Simulation summary

With HSE12+SOC, we obtain for YTaN2O (Pmc21) a hole conductivity effective mass (directional harmonic mean) of 0.859 m_e, a Hill-averaged shear modulus GH of 76.17 GPa, a modulus of elasticity (Hill average) of 201.2 GPa, a maximum zone-centre vibrational frequency of the computational cell of 917.0 cm^-1, a Poisson's ratio (Voigt–Reuss–Hill average) of 0.321 and a vL (polycrystal) of 5.976 km/s.

With DFT (r2SCAN), we obtain for the (1 0 0) BaNiO5Yb2 surface (Immm) (3.7 Å thick) (remark: doubtful: the cell isn't fully relaxed) an electron work function of 4.00 eV.

Calculations on Sn substituting for Si (site 1 of 2) in two-layer pseudowollastonite (CaSiO3) (C2/c) (1 in 6) with DFT (PBEsol) yield a calculated largest energy gap near the Fermi level of 3.252 eV and a calculated gap between the highest occupied and lowest unoccupied levels of 3.252 eV.

Calculations on AsTiZr (I4/mmm) with DFT (PBEsol) yield a V/N of 17.2 Å³/atom.

With r2SCAN+rVV10, we obtain for the (0 0 1) Al6CoRh2Ru3 surface (Immm) (6.3 Å thick) a mean density of states in a window of roughly ±0.2 eV centred on EF of 0.513 states/eV per atom.

Calculations on the (11-20) Co3Ni2Pd surface (P3m1) (7.6 Å thick) with DFT (r2SCAN) yield a magnetic moment per atom of 1.26 μB per atom.

With DFT (PBEsol), we obtain for MgPd4Sn2Sr (R-3m) a ΔHf of -0.68 eV per atom.

Calculations on the (1 1 0) AgPt surface (P4/nmm) (3.9 Å thick) with r2SCAN+SOC (remark: doubtful: it includes the strain energy of another functional's geometry) yield an E_surf of 1.62 J/m2.

With PBEsol+SOC, we obtain for the (1 1 0) NaCl-type AsTm surface (6.1 Å thick) an E_surf of 1.27 J/m2.

With r2SCAN+rVV10, we obtain for Ni substituting for Ca in CaAl2O4 (P21/m) (1 in 4) a total magnetization of the cell of 2 μB and a largest local spin magnetic moment μ_spin of 1.660 μB.

Calculations on a neutral P vacancy in RhP3 (Im-3) (32-atom cell) with DFT (PBEsol) yield a mean density of states in a window of roughly ±0.4 eV centred on EF of 0.178 states/eV per atom.

Calculations on silicon incorporated on the germanium sublattice (Si_Ge) in Co5Fe2Ge (Pbam) (on 1 of 4 sublattice sites) with DFT (PBEsol) yield a mean density of states in a window of roughly ±0.4 eV centred on EF of 0.954 states/eV per atom, a DOS spin polarization near EF of -12.15 %, a total magnetization of the cell of 42.7 μB and a largest local spin magnetic moment μ_spin of 2.578 μB.

With DFT (r2SCAN), we obtain for the (10-10) Co3SiTa2 surface (P6_3/mmc) (8.3 Å thick) an electron work function of 4.54 eV.

Calculations on a neutral mercury-on-europium antisite (Hg_Eu) in EuHg (Pm-3m) (in the mercury-rich limit, using a cell of 32 atoms) with MACE-MPA-0 (machine-learned potential) yield a formation energy of -0.32 eV.

With DFT (LDA), we obtain for Hf2Ru (P4/mmm) a mean density of states in a window of roughly ±0.2 eV centred on EF of 0.725 states/eV per atom.

Calculations on a (010) thin film of O4SrW (≈12-Å-thick layer with the outermost O substituted by S, indices in the ordered crystal's lattice basis) with DFT (r2SCAN) yield an electron affinity of 4.44 eV.

With DFT (r2SCAN), we obtain for a neutral magnesium vacancy (V_Mg) (next to 12 Cu, 1 In and 3 Mg) in Cu8InMg3 (Cm) (supercell of 36 atoms) a mean density of states in a window of roughly ±0.4 eV centred on EF of 0.364 states/eV per atom.

With hybrid DFT (HSE06), we obtain for the (001) surface of ZrTaN3 (Pnma) (12.0 Å film) an electron affinity of 4.53 eV.

With hybrid DFT (HSE06), we obtain for barium incorporated on the potassium sublattice (Ba_K) in CuKS (P6_3/mmc) (on 1 of 8 sublattice sites) a calculated largest energy gap near the Fermi level of 1.576 eV and a calculated gap between the highest occupied and lowest unoccupied levels of 0.000 eV.

With DFT (r2SCAN), we obtain for nickel incorporated on the boron sublattice (Ni_B) in BMg3N3 (P4/mmm) (on 1 of 4 sublattice sites) a total magnetization of the cell of 1 μB and a largest local spin magnetic moment μ_spin of 1.143 μB.

Calculations on a neutral Se vacancy (site 4 of 4) in Sc2GeSe4 (R3m) (28-atom cell, from the pure elements) with optB86b-vdW (remark: doubtful: it includes the strain energy of another functional's geometry) yield a formation energy of 3.67 eV.

Calculations on C2SSiTi4 (P-6m2) with PET-OMAD-S (machine-learned potential) yield a softest optical mode frequency at q = 0 (negative if unstable) of 139.8 cm^-1.

Calculations on a neutral palladium-on-gold antisite (Pd_Au) in Au2GaPdSc4 (R-3m) (32-atom supercell, referenced to the pure elements) with MS0 (remark: doubtful: it includes the strain energy of another functional's geometry) yield a formation energy of -0.03 eV.

Calculations on a sheet of CeH2P2O6 with GAM yield a calculated largest energy gap near the Fermi level of 0.654 eV and a calculated gap between the highest occupied and lowest unoccupied levels of 0.654 eV.